DFT results

We ran HSE06 on a sheet of WSeTe and found that its calculated smallest direct gap is 2.018 eV. When a 2D sheet of bismuth sulfide (Bi2S3) (bilayer, parallel stacking, S above subsurface S) is calculated with PBEsol+D3(BJ), the calculated smallest direct gap is 0.618 eV. We ran HSE06@PBE on a sheet of CdCl2 (two layers, turned 180°, Cl over Cl) and found that its calculated smallest direct gap is 5.150 eV. When a 2D sheet of platinum selenide (PtSe2) (bilayer, 180° twist, Se on top of Se) is calculated with HSEsol, the calculated smallest direct gap is 1.592 eV. When a sheet of SnBiSbTe4 is calculated with optB88-vdW, the calculated smallest direct gap is 0.863 eV. When a sheet of SnSSe (two layers, parallel, Se over S) is calculated with LDA, the calculated smallest direct gap is 0.986 eV. We ran HSE06@PBE on a sheet of GaS (two layers, turned 180°, S over Ga) and found that its calculated smallest direct gap is 3.043 eV. We ran HSEsol on a 2D sheet of tin sulfide (SnS2) (bilayer, parallel stacking, S above subsurface S) and found that its calculated smallest direct gap is 2.512 eV. We ran HSE06@PBE on a 2D sheet of molybdenum selenide (MoSe2) (double layer, 180° relative rotation, Se facing a hollow of the other layer) and found that its calculated smallest direct gap is 2.084 eV. We ran HSE06 on a 2D sheet of gallium selenide (GaSe) and found that its calculated smallest direct gap is 3.056 eV. We ran HSE06@PBE on a sheet of Bi2Se2Te and found that its calculated smallest direct gap is 1.904 eV. When a 2D sheet of lead bismuth telluride (PbBi2Te4) (bilayer, parallel stacking, Te above subsurface Te) is calculated with HSE06, the calculated smallest direct gap is 0.956 eV. When a 2D sheet of AsSbSe2Te (bilayer, 180° twist, Se on top of Te) is calculated with vdW-DF-cx, the calculated smallest direct gap is 0.527 eV. We ran r2SCAN+D3(BJ) on a 2D sheet of indium gallium oxide (InGaO2) (double layer, 180° relative rotation, O facing a hollow of the other layer) (remark: doubtful: the smearing may have much effect on the result) and found that its calculated smallest direct gap is 0.976 eV. When a 2D sheet of InGaSeTe (two monolayers in the same orientation, tellurium above indium) is calculated with LDA, the calculated smallest direct gap is 0.967 eV. We ran HSE06+D3(BJ) on a 2D sheet of BiSbSe3 (bilayer, parallel stacking, Se above subsurface Se) and found that its calculated smallest direct gap is 0.743 eV. We ran LDA on a 2D sheet of indium gallium selenide (InGaSe2) (bilayer, 180° twist, Se on top of Se) and found that its calculated smallest direct gap is 1.292 eV. When a 2D sheet of Sb2Se3 is calculated with PBE0@PBE, the calculated smallest direct gap is 1.731 eV. We ran HSE06 on a 2D sheet of indium telluride (InTe) (bilayer, 180° twist, Te on top of Te) and found that its calculated smallest direct gap is 1.899 eV. When a 2D sheet of molybdenum telluride (MoTe2) (bilayer, 180° twist, Te on top of Te) is calculated with HSEsol, the calculated smallest direct gap is 1.654 eV. When a 2D sheet of HfSeTe (bilayer, 180° twist, Te on top of Te) is calculated with vdW-DF2, the calculated smallest direct gap is 0.803 eV. When a sheet of GeSb2STe3 is calculated with LDA (VWN), the calculated smallest direct gap is 0.474 eV. When a 2D sheet of tin selenide (SnSe2) (bilayer, 180° twist, Se on top of Se) is calculated with PBE+D3, the calculated smallest direct gap is 1.035 eV. We ran LDA on a 2D sheet of BiSbSeTe2 (bilayer, parallel stacking, Te over Te) and found that its calculated smallest direct gap is 0.737 eV. We ran HSE06@PBE on a 2D sheet of InGaSSe (two monolayers in the same orientation, sulfur above selenium) and found that its calculated smallest direct gap is 2.137 eV. When a sheet of PtSSe (two layers, turned 180°, Se over Se) is calculated with HSE06, the calculated smallest direct gap is 1.834 eV. When a 2D sheet of tungsten sulfide (WS2) (bilayer, 180° twist, S on top of S) is calculated with optB88-vdW, the calculated smallest direct gap is 1.824 eV. When a 2D sheet of zirconium sulfide (ZrS2) (bilayer, parallel stacking, S over S) is calculated with PBE+D3(BJ), the calculated smallest direct gap is 1.656 eV. We ran PBE+D3(BJ) on a 2D sheet of MoSSe and found that its calculated smallest direct gap is 1.677 eV. We ran PBE+D3(BJ) on a 2D sheet of GeSSe (bilayer, 180° twist, Se on top of Se) (remark: doubtful: the gap is so narrow that the bands may be crossed or inverted) and found that its calculated smallest direct gap is 0.570 eV. We ran HSE06@PBE on a 2D sheet of In2SeS and found that its calculated smallest direct gap is 2.531 eV. When a 2D sheet of Sb2Se2Te (bilayer, 180° twist, Se on top of Se) is calculated with HSE06, the calculated smallest direct gap is 1.130 eV.